{"compound": "P21/c LaTaO4(100) on Pm-3m SrTiO3(110)", "method": "r2SCAN+rVV10", "work of separation [J/m²]": 1.25, "shortest distance across [Å]": 2.38, "interface dipole [eV]": -0.308}
{"compound": "F-43m ZnS(100) on Fd-3m MgIn2S4(100)", "method": "r2SCAN+rVV10", "work of separation [J/m²]": 1.74, "shortest distance across [Å]": 2.33, "interface dipole [eV]": 0.661}
{"compound": "hexagonal Ti(10-11)/cubic ZnSe(110)", "method": "r2SCAN+rVV10", "shortest distance across [Å]": 2.46, "interface dipole [eV]": 0.0282}
{"compound": "PbBi2Te4 on antimonene", "method": "HSE06 with r2SCAN's spin-orbit shift", "remark": "unreliable, as it has next to no gap", "computed lower sheet's gap [eV]": 1.47}
{"compound": "amorphous Al0.7Nb0.3O1.8 on GaN", "method": "r2SCAN with hybrid band edges", "remark": "a learned potential made the glass", "hole barrier [eV]": 1.34}
{"compound": "Fm-3m HoAs(100) on R-3c AlF3(11-20)", "method": "r2SCAN+rVV10", "remark": "this method failed a lab check: work of separation", "work of separation [J/m²]": 0.916}
{"compound": "LaY2BiTa2O12", "space_group": "P2/c, #13", "method": "PBEsol", "density [g/cm³]": 7.72, "energy above competing phases [meV/atom]": 27}
{"compound": "cubic CdS(100)/cubic KMnF3(100)", "method": "r2SCAN+rVV10", "work of separation [J/m²]": 0.730, "shortest distance across [Å]": 2.31, "interface dipole [eV]": 0.691}
{"compound": "rhombohedral RbErO2(10-14)/cubic C(110)", "method": "r2SCAN+rVV10", "shortest distance across [Å]": 1.45}
{"compound": "hexagonal PtSb(10-10)/rock-salt LiH(100)", "method": "r2SCAN+rVV10", "remark": "this method failed a lab check: work of separation", "work of separation [J/m²]": 0.292}
{"compound": "interface of Si1−xGex (x = 0.9375) with Ge1−xSnx (x = 0.125), (001) orientation, at the in-plane lattice constant of Ge", "method": "HSE06+SOC", "electron barrier from the first layer into the second [eV]": -0.0833, "hole barrier from the first layer into the second [eV]": -0.294, "computed first layer's gap [eV]": 0.760}
{"compound": "fcc Al(111)/cubic BaF2(111)", "method": "r2SCAN+rVV10", "remark": "this method failed a lab check: work of separation", "work of separation [J/m²]": 0.455}